Calculated properties

crystal; functional; remark; result
F4̄3m CuI(100)/I4/mcm SrS₂(001), fit 2; r²SCAN+rVV10; -; "work of separation (WoS) 1.30 J/m^2; minimum distance across the interface d_min 2.20 Å; interfacial dipole energy -0.411 eV"
Fm3̄m SrF₂(111)/P3̄m1 SrMg₂Sb₂(0001); r²SCAN+rVV10; -; "work of separation (WoS) 0.624 J/m^2; minimum distance across the interface d_min 1.98 Å; interfacial dipole energy -0.580 eV"
P4₂/mnm ZnF₂(100)/F4̄3m LiZnP(110); r²SCAN+rVV10; -; "work of separation (WoS) 1.60 J/m^2; minimum distance across the interface d_min 1.77 Å; interfacial dipole energy 0.965 eV"
Im3̄m Mo(110)/P3̄m1 MgCl₂(0001); r²SCAN+rVV10; this method failed a lab check: work of separation; work of separation (WoS) 0.279 J/m^2
Pm3̄m BaZrO₃(100)/Pbam PbZrO₃(001); r²SCAN+rVV10; -; "work of separation (WoS) 2.69 J/m^2; minimum distance across the interface d_min 2.10 Å; interfacial dipole energy -1.69 eV"
R3̄c Ga₂O₃(0001)/C2/m Ga₄GeO₈(201̄); r²SCAN+rVV10; -; "work of separation (WoS) 0.421 J/m^2; minimum distance across the interface d_min 1.99 Å; interfacial dipole energy 0.967 eV"
P6₃/mmc Ru(0001)/Pm3̄m MgPd(110), fit 4; r²SCAN+rVV10; -; "work of separation (WoS) 3.24 J/m^2; minimum distance across the interface d_min 2.61 Å; interfacial contact potential 1.07 eV"
P4/nmm LaOBr(001) on P4/nmm PrOCl(001); r²SCAN+rVV10; -; "work of separation (WoS) 0.574 J/m^2; minimum distance across the interface d_min 3.32 Å; interfacial dipole energy 0.0105 eV"
Fm3̄m BaSe(100)/P4₂/mnm MnF₂(100), fit 2; r²SCAN+rVV10; -; "work of separation (WoS) 0.533 J/m^2; minimum distance across the interface d_min 2.69 Å; interfacial dipole energy -1.33 eV"
Fm-3m RbF(100) on P21/c Ca3WO6(001); r²SCAN+rVV10; -; "work of separation (WoS) 1.12 J/m^2; minimum distance across the interface d_min 2.23 Å; interfacial dipole energy -2.14 eV"
I4/mmm In(110)/I4/mmm Sr₄As₂O(001); r²SCAN+rVV10; this method failed a lab check: work of separation; work of separation (WoS) 0.826 J/m^2
Fm3̄m DyH₂(111)/P2₁/c La₂SiO₅(101̄); r²SCAN+rVV10; this method failed a lab check: work of separation; work of separation (WoS) 1.02 J/m^2
P2₁/m TaS₃(102̄)/I4/mcm BaTe₂(112); r²SCAN+rVV10; this method failed a lab check: work of separation; work of separation (WoS) 0.393 J/m^2
R3̄m Bi(011̄2)/Pnma BiF₃(100); r²SCAN+rVV10; this method failed a lab check: work of separation; work of separation (WoS) 0.407 J/m^2
P6₃/mmc Zr(0001)/Fm3̄m Al(111); r²SCAN+rVV10; -; "work of separation (WoS) 3.22 J/m^2; minimum distance across the interface d_min 2.71 Å; interfacial contact potential 0.264 eV"
P3̄m1 Mg₃Sb₂(101̄1)/P3₁21 B₂O₃(011̄1); r²SCAN+rVV10; -; "work of separation (WoS) 0.515 J/m^2; minimum distance across the interface d_min 2.02 Å; interfacial dipole energy 0.130 eV"